Compound  Space group  System  Method  Remark  Result
transition structure for the gas-phase insertion reaction between SiH3CH3 and SiH2 to give CH3SiH2SiH3  -  on the singlet potential energy surface  ωB97X-D3(BJ)  -  Si-H distance (breaking bond) 1.63 Å; Si-H Mayer bond order (breaking bond) 0.50; Si-Si distance (forming bond) 2.50 Å; Si-Si Mayer bond order (forming bond) 0.59; Si-H distance (forming bond) 1.71 Å; Si-H Mayer bond order (forming bond) 0.45
amorphous SiO2 film on a β-Ga2O3(-201) substrate  -  Ga atom (bonded to 4 O at 1.83 to 1.88 Å; 5.2 Å into the β-Ga2O3 from the interface) in a stack  HSE06 ΔSCF  atoms' shifts narrowly missed their lab check; one small model of the interface  core-level Ga 2p binding-energy shift (relative to the mean line inside the β-Ga2O3) 0.05 eV
cubic Co1 Si1  P213, No. 198  freestanding 1.27-nm-thick (111)-oriented thin film, 20 atomic layers thick, inequivalent surfaces, Co termination on top, cleaved 0.71 Å above the next Si plane  r²SCAN  magnetic here, unlike the bulk, perhaps spuriously; functionals differ widely on its moments  density of states at the Fermi level 0.149 states/(eV atom)
clean (0001) facet of Ru  -  reaction Ru(tmm)(CO)3 → Ru(tmm)(CO)2* + CO* (Ru(tmm)(CO)3 = tricarbonyl(trimethylenemethane)ruthenium) at a full inhibitor layer of trimethylamine (bound by NMe3 → C3H8N* + ½ H2; 3.2 per nm²), cell footprint 1.57 nm²  rev-vdW-DF2//r²SCAN+rVV10  not checked against measurements; other bonds change too; the inhibitors move aside, over an unknown barrier; the top may be a constrained point on the way into the layer  transition-state energy (relative to the separated reactants) 1.00 eV; shift of the transition-state energy by the inhibitor (inhibited less uninhibited surface, each at its best site) 4.33 eV
the aqueous cleavage of the Si-N bond of Si(NH2)3-NH2 (a cluster model of silicon nitride) by OH⁻  -  3 further explicit waters, etchant at 1 mol/L, associative path  ωB97M-V/SMD//B3LYP-D4  this method missed its lab check; in ωB97M-V/SMD it lies below a neighboring minimum, so is no barrier from that side  Gibbs energy of the third transition state relative to the separated reactants (Si-N breaks and H transfer, 25 °C) 29.3 kJ/mol
H-covered pseudomorphic Si0.5Ge0.5(001)-2×1 with the in-plane lattice of Si, film strain −2.0%  -  reaction Si2H6(g) + H* → SiH3* + SiH4(g) (exchange with a surface group; the molecule's Si atom gives one of its own H atoms to the leaving group, and takes the surface's) at a surface Si atom, cell cross-section 2.36 nm² parallel to the surface  transition-state theory on ωB97M-V//r²SCAN+rVV10 with a CCSD(T) cluster correction  not checked against measurements; one random arrangement of the alloy  log10 of the rate constant of crossing the barrier in s⁻¹ (from the adsorbed state, 800 °C) 3.4; log10 of the rate constant of crossing the barrier in s⁻¹ (from the adsorbed state, 1000 °C) 4.8
CH2NH* dissociation into CH2* and NH* on the N/Ti-terminated TiN(100) surface  -  -  harmonic transition-state theory on r²SCAN+rVV10//rev-vdW-DF2  the same calculation in rev-vdW-DF2 missed its lab check on barriers; the barrier may be too low, as DFT didn't follow the whole path  log10 of the forward rate constant in s⁻¹ (200 °C) -2.3; log10 of the forward rate constant in s⁻¹ (300 °C) 0.4; log10 of the forward rate constant in s⁻¹ (400 °C) 2.3; log10 of the backward rate constant in s⁻¹ (300 °C, per site at unit coverages) 8.2; log10 of the reaction probability per collision from the gas (300 °C) -6.5
one Li atom on suspended single-layer 1H-MoSe2 with a vacancy cluster of one Mo plus three nearest-neighbour Se atoms, cut from the top face  -  at its adsorption site for approach from above, sheet supercell of 77 atoms  HSE06+rVV10 on r²SCAN+rVV10 geometries  -  highest filled level relative to the vacuum (on the atom's side) -5.35 eV; lowest empty level relative to the vacuum (on the atom's side) -4.59 eV
the gas-phase reaction BMe2(OEt) → BHMe2 + MeCHO  -  -  transition-state theory on ωB97M-V//PBE0-D3(BJ)  not checked against measurements  log10 of the high-pressure rate constant in s⁻¹ (200 °C) -11.2; log10 of the high-pressure rate constant in s⁻¹ (300 °C) -6.9; log10 of the high-pressure rate constant in s⁻¹ (400 °C) -3.8
α-cristobalite SiO2(101) surface with 4.9 single silanol groups per nm²  -  C atom (in C12H29HfN3; bonded to H, N and C) of the adsorbed product of the step O-Hf(NEt2)3* + H → O-Hf(NEt2)2(NEtCHMe)* + H2 (earlier: Hf(NEt2)4 binds at O-H and loses NEt2 as HNEt2), surface coverage 0.61 nm⁻²  PBEsol ΔSCF on r²SCAN+rVV10 geometries  its lab check passed, but had no case like this; the product may have lower forms; about the mean of a spin-split line  core-level C 1s binding energy (from the vacuum level of the adsorbate-free surface, calibrated to one measured line) 289.96 eV
amorphous InGaZnO_x (In/Ga/Zn molar ratio 1/3/2)  -  O atom (bonded to 1 Ga and 4 Zn; to 4 Zn without the defect; 3.57 Å from the defect) at interstitial H (charge -1; as H on metal; nearest metals Zn at 1.6 Å, Ga at 2.2 Å, Zn at 2.7 Å, Ga at 2.9 Å and In at 3.0 Å)  r²SCAN  such values missed their lab check; a learned potential made the glass; usually not the lowest form at this charge  quadrupole coupling C_Q of ¹⁷O 3.62 MHz; field-gradient asymmetry η 0.50
uncovered (111) face of rhodium  -  surface Rh atom (bonded to 9 Rh, and to N and Si of the adsorbate; 0.1 Å above the adsorbate-free surface's top heavy atom) beside reacted SiH2(NMe2)2 (split into C4H12N2Si (on Rh) and 2 × H (on Rh)), surface coverage 1.01 nm⁻²  r²SCAN ΔSCF on r²SCAN+rVV10 geometries  its lab check passed, but had no case like this; other products may be lower  core-level Rh 3d5/2 binding energy (from the Fermi level, calibrated to one measured line) 307.21 eV; core-level Rh 3d5/2 binding-energy shift (relative to the substrate's own line) -0.01 eV; initial-state part of the Rh 3d5/2 shift (relative to the substrate's own line) -0.18 eV; final-state (screening) part of the Rh 3d5/2 shift (relative to the substrate's own line) 0.17 eV